Calculated properties

At the DFT-HSE06 level, Cu2CdSnTeSe3 (Cm) shows a computed band gap of 0.6 eV.